Formula	Space group	Case	Functional	Remark	Result
SiAl7	P4/mmm	Sn substituting for Si, 1 in 8	PBEsol	-	DOS within ~0.4 eV of E_F 0.417 states/eV per atom
rhombohedral RbCd4As3	R-3m	-	PBEsol	-	DOS within ~0.4 eV of E_F 0.082 states/eV per atom
Al4Ta3NbTe16	-	sheet	PBE	-	DOS within ~0.4 eV of E_F 0.367 states/eV per atom
YLu3Hf8Zr4	P-6m2	-	PBEsol	-	DOS within ~0.4 eV of E_F 0.946 states/eV per atom; ΔH_mix relative to LuHf2Zr (P-6m2) and YHf2Zr (P-6m2) 1.440 meV atom⁻¹
W2GeSi3	Amm2	neutral W vacancy (next to 2 Ge and 8 Si), 36-atom cell	r2SCAN+D3(BJ)	-	DOS within ~0.4 eV of E_F 0.123 states/eV per atom
Ta3Mo3N4	P4mm	P substituting for N (site 3 of 4), 25% P	TPSS	-	DOS within ~0.4 eV of E_F 0.440 states/eV per atom
rhombohedral Hf4WC5	R-3m	neutral V_C center (site 2 of 3), 30-atom simulation cell	PBEsol	-	DOS within ~0.4 eV of E_F 0.258 states/eV per atom
hexagonal TaMo3N4	P-6m2	C_N center (next to 3 Mo and 3 Ta), 6.25% C doping	PBEsol	-	DOS within ~0.4 eV of E_F 0.334 states/eV per atom
trigonal CaCdNi5Zn5	P3m1	-	r2SCAN	-	DOS within ~0.4 eV of E_F 0.613 states/eV per atom
hexagonal Ru7B3	P63mc	-	r2SCAN	-	DOS within ~0.4 eV of E_F 0.822 states/eV per atom
orthorhombic WGeSi	Fmm2	neutral Ge_Si center (next to 3 Ge, 2 Si and 5 W), 27-atom simulation cell	PBE	-	DOS within ~0.4 eV of E_F 0.215 states/eV per atom
trigonal SnGeSi	P-3m1	B_Si center, substituted fraction x = 1/8	PBE	-	DOS within ~0.4 eV of E_F 0.118 states/eV per atom
monoclinic Co2Al3	C2/m	Fe_Co center, 25% Fe doping	PBEsol	-	DOS within ~0.4 eV of E_F 0.615 states/eV per atom
HfAuGa	P-6m2	(11-20) surface, 6.7 Å film	PBE	-	DOS within ~0.4 eV of E_F 0.773 states/eV per atom
trigonal Ge2Si3C3Sn2	P3m1	As_Sn center (3-fold site), substituted fraction x = 1/6	PBE	-	DOS within ~0.4 eV of E_F 0.194 states/eV per atom
Fe3O4	I41/amd	Mn substituting for Fe (4-fold site), 1 in 12	PBE	not the ground state; doubtful	DOS within ~0.4 eV of E_F 0.972 states/eV per atom; net μ_spin per cell 50.33 μB
trigonal GeSi2C2Sn	P3m1	-	optB88-vdW	-	DOS within ~0.4 eV of E_F 0.133 states/eV per atom
δ-TiH2	-	Hf_Ti center, substituted fraction x = 1/16	LDA	-	DOS within ~0.4 eV of E_F 0.468 states/eV per atom
tetragonal La6GaAs	P4/mmm	-	optB88-vdW	-	DOS within ~0.4 eV of E_F 1.178 states/eV per atom
monoclinic Ni8GeSi7	Cm	-	r2SCAN	-	DOS within ~0.4 eV of E_F 0.273 states/eV per atom
trigonal In2GaSb3	P3m1	neutral V_Ga center, 24-atom supercell under +2% (0001) biaxial strain ({111} of the parent cubic lattice)	LDA	doubtful	DOS within ~0.4 eV of E_F 0.306 states/eV per atom
monoclinic IrWO5	Pm	-	revPBE	-	DOS within ~0.4 eV of E_F 0.285 states/eV per atom; maximum site-projected spin moment 0.000 μB
V2CoNi3Sn2	Pn-3m	-	PBE	-	DOS within ~0.4 eV of E_F 1.241 states/eV per atom; electron spin polarization in an energy window around E_F 22.57 %; maximum site-projected spin moment 0.882 μB
HfTa2C3	I4/mmm	B substituting for C (next to 4 Hf and 2 Ta), 1 in 15	r2SCAN+D3(BJ)	-	DOS within ~0.4 eV of E_F 0.277 states/eV per atom